Computed values

- Ni3Cu2 (space group I4/mmm), (110) surface, 7.0 Å film: PBEsol average nearest-neighbor distance ⟨d_NN⟩ 2.409 Å, slab thickness d between the centres of the outermost atoms 5.258 Å, shortest nearest-neighbor distance 2.369 Å
- Sn2HfSe6, ultrathin sheet: PBEsol E_form -0.62 eV atom⁻¹
- Al3Ga2Sb4As (space group R3m), Hg-for-Ga substitution (Hg_Ga) (site 1 of 2), doped with 25% mercury: PBE calculated HOMO-LUMO gap 0.000 eV
- Al3GaIn2N6 (space group P31m): PBE+D3 volume 12.3 A^3/atom
- R8 Ge (space group R-3), neutral C interstitial, 32-atom cell: r²SCAN electronic density of states near the Fermi level (within about 0.4 eV) 0.157 states/eV per atom
- MoTaS2Te2 (space group Cm), ultrathin sheet, 2 monolayers: LDA electronic density of states near the Fermi level (within about 0.2 eV) 0.727 states/eV per atom
- GaIn3TeSe3 (space group P3m1), Br-for-Te substitution (Br_Te), on 1 of 4 sublattice sites: revPBE+D3(BJ) (remark: doubtful: it includes the strain energy of another functional's geometry) substitution energy -0.39 eV
- gallium(0001) slab (space group R-3m), 18.4-Å-thick slab: PBEsol specific surface energy 0.80 J/m²; vs experiment: Ga (Cmce): mean surface energy = 0.77 J/m² (293 K)
- zinc blende Si0.5Ge0.5: HSE06@PBE calculated bandgap 1.09 eV; vs experiment: Si0.5Ge0.5 (alloy, amorphous): optical gap = 1.45 eV (film, hydrogenated a-Si,Ge:H, about 50 at.% Ge, glow discharge, Tauc plot)
- HAl5O8 (space group P6_3mc), Sn-for-Al substitution (Sn_Al) (site 2 of 3), on 1 of 10 sublattice sites: PBE+D3(BJ) (remark: doubtful) cell spin magnetic moment 0.125 Bohr magnetons, largest single-site spin moment (m_max) 0.052 Bohr magnetons
- CdCl2-type nickel chloride, ultrathin sheet, thickness 1 layer: rev-vdW-DF2 average nearest-neighbor distance ⟨d_NN⟩ 2.384 Å, geometric thickness (center to center of the outermost atoms) 2.633 Å, a-axis lattice constant 3.443 Å
- Al2GaInP4(010) slab (space group Cm), 9.8-Å-thick slab: PBEsol specific surface energy 0.86 J/m²
- SnGaPt6 (space group P4/mmm), In-for-Sn substitution (In_Sn), on 1 of 4 sublattice sites: PBE electronic density of states near the Fermi level (within about 0.4 eV) 0.505 states/eV per atom
- WMoSSe3 (space group Pmn21): r2SCAN+D3(BJ) lowest Γ-point phonon frequency excluding acoustic modes (imaginary reported as negative) 24.31 cm^-1
- WNbCN (space group Pmm2), Bi-for-W substitution (Bi_W), doped with 12.5% bismuth: LDA electronic density of states near the Fermi level (within about 0.4 eV) 0.207 states/eV per atom
- Pt2Pd2Se4TeS3, sheet: PBE (remark: doubtful) ionization energy 5.44 eV
- ZrSi5C6 (space group R3), N-for-C substitution (N_C) (site 4 of 4), doped with 4.17% nitrogen: LDA calculated largest eigenvalue gap in the neighborhood of the Fermi level 0.955 eV, calculated HOMO-LUMO gap 0.000 eV
- TaLaSr2As4(100) slab (space group C2/m), 7.1-Å-thick slab: PBE calculated bandgap 0.00 eV
- Zr2CN(11-20) slab (space group R-3m), 8.2-Å-thick slab: r²SCAN vacuum work function 2.92 eV
- IrMo (space group R-3m), neutral interstitial H atom (H_i), 32-site supercell: PBE electronic density of states near the Fermi level (within about 0.4 eV) 0.801 states/eV per atom
- tetragonal zinc fluoride(001) slab, 7.9-Å-thick slab: HSE06@PBE calculated smallest direct gap 6.075 eV; vs experiment: bulk ZnF2 (P42/mnm): band gap = 7.0 eV
- NiPtGe2(010) slab (space group P2_1/c), 14.8-Å-thick slab: PBEsol average nearest-neighbor distance ⟨d_NN⟩ 2.387 Å, slab thickness d between the centres of the outermost atoms 13.88 Å, shortest nearest-neighbor distance 2.298 Å
- CuCo2 (space group P-3m1): EAM (force field) VRH shear modulus G 61.78 GPa, VRH Young's modulus 163.8 GPa, elastic stiffness coefficient c11 244.5 GPa, elastic stiffness coefficient c12 133.5 GPa, elastic stiffness coefficient c13 89.04 GPa, elastic stiffness coefficient c33 295.8 GPa
- HgCdCs2Br6 (space group Fm-3m): HSE06 (remark: doubtful: it includes the strain energy of another functional's geometry) ΔH_mix relative to CsCdBr3 (Pm-3m) and CsHgBr3 (Pm-3m) 4.520 meV per atom